First-principles data

Within r2SCAN, amorphous Al0.7La0.3O1.5 on 4H-SiC (remark: a learned potential made the glass) is found to have a dielectric layer mass density of 4.082 g/cc and an ion-clamped dielectric constant of the insulator of 3.084.
Within r2SCAN+rVV10, Ba2InAlSe5 (Cmc21) is found to have a vibrational free energy at 200 K of -7 meV per atom.
intermetallic Zr2VNi (P4/mmm, no. 123) was studied in r2SCAN + SOC, where its orbital moment of Ni for c-axis magnetisation equals 0.015 μ_B and its Ni orbital magnetic moment (spin quantization axis along a) equals 0.018 μ_B.
SrAuAl3 (I4mm) was studied in r2SCAN, where its electric field gradient Vzz at Au equals -7.27 ×10²¹ V/m² and its Au-site field-gradient asymmetry parameter equals 0.00.
HfNI (R-3m) was studied in HSE06 + SOC, where its thermoelectric power of the undoped crystal parallel to the a axis at 600 K equals 241 μV K⁻¹ and its thermoelectric power of the undoped crystal parallel to the c axis at 600 K equals 735 μV K⁻¹.
orthorhombic MnAl6 was studied in r2SCAN + SOC, where its Mn orbital magnetic moment (spin quantization axis along a) equals 0.018 μ_B and its Mn orbital moment for magnetization along the b axis equals 0.018 μ_B.
corundum-type V2O3 (R-3c) was studied in r2SCAN0, where its E_form equals -3.12 eV atom⁻¹. As measured, it has a formation enthalpy of -1219.4 kJ/mol (298 K).
Within r2SCAN, Ca3Sc2Ge3O12 garnet (600 K) is found to have a 100 × τ_4ph⁻¹/τ_total⁻¹ for heat-carrying modes of 8 and a Wigner coherence term as a percentage of total κL of 36.
Within r2SCAN, intermetallic LaIrAl (Pbcm, no. 57) is found to have a magnitude of the Ir quadrupole coupling constant of 529 MHz and an Ir NQR frequency ν_NQR (highest line) of 277 MHz.
Within r2SCAN+rVV10, radium yttrium gold selenide (RaYAuSe3) (Cmcm, no. 63) is found to have an electric field gradient Vzz at Ra of -5.46 ×10²¹ V/m², an electric field gradient Vzz at Au of -8.33 ×10²¹ V/m² and an Au-site field-gradient asymmetry parameter of 0.75.
Within r2SCAN+rVV10, mercury indium selenide (HgIn2Se3) (C2/m, no. 12) is found to have an electric field gradient Vzz at Hg of -39.5 ×10²¹ V/m², a Hg-site field-gradient asymmetry parameter of 0.45, a magnitude of the Hg quadrupole coupling constant of 370 MHz and a Hg NQR frequency ν_NQR (highest line) of 191 MHz.
A neutral niobium-site vacancy in intermetallic Nb2Rh4Zn3 (C2/m, no. 12) (Nb-rich limit) was studied in r2SCAN (remark: ends as Zn on Nb's site beside a vacancy of Zn), where its net moment change equals 0.0 μ_B.
sodium neptunium fluoride (Na3NpF8) (I4/mmm, no. 139) was studied in HSE06, where its theoretical minimum direct band gap equals 3.37 eV.
Zr3TiZn4 (P4/mmm) was studied in r2SCAN (remark: The state that began with all its spins parallel has lost its moments, and lies 1.2 meV per spin above this order in r2SCAN, which is far less than parallel spins do in the model. So its spins don't follow the model, and none of these values can be relied on), where its mean spins by Hirshfeld partitioning (Ti) equals 0.44 μB.
radium ytterbium ruthenium oxide (Ra2YbRuO6) (Fm-3m, no. 225) was studied in r2SCAN shifted to the HSE06 gap, where its α_direct at λ = 589 nm equals 0.00 per μm and its ideal solar cell efficiency for a 0.5 μm thick absorber with direct absorption only equals 16.3 %.
The Ge 3d5/2 photoelectron line of ordered Sn0.5Ge0.5 (F-43m, no. 216) was studied in HSE06, where its binding energy relative to the Fermi level equals 28.76 eV.